When a neutral Au vacancy in AuAgIn4 (P4/mmm) (24-atom cell) is calculated with PBEsol, the density of electronic states g(E) within roughly 0.4 eV on either side of the Fermi level is 0.377 states/eV per atom. We ran PBEsol on neutral nickel on the iron site (Ni_{Fe}) in FePd2Ni5 (Pbam, #55) (32-atom supercell) and found that its density of electronic states g(E) within roughly 0.4 eV on either side of the Fermi level is 1.261 states/eV per atom, its spin polarization near EF is -56.61 %, its net spin magnetisation per cell is 25.07 μ_B and its largest single-site spin moment (m_max) is 2.963 μ_B. When Co3NiMn4 (Im-3m, #229) is calculated with PBEsol, the net magnetic moment μ is 2.10 μB per atom. We ran PBEsol+DMFT on nickel incorporated on the copper sublattice (Ni_{Cu}) in stannite-type copper cadmium tin selenide (1 of 8 replaced) and found that its largest persistent d-electron local moment in the paramagnet is 0.909 μ_B and its maximum instantaneous local moment of a d shell is 1.039 μ_B.